Simulation summary

intermetallic NaSnBi$_2$ (P4/mmm) by WC (remark: doubtful: the cell and its end members may not have kept one structure) -> NaSn$_3$–NaBi$_3$ mixing energy (Pm$\bar{3}$m endmembers as reference) -9.458 meV/atom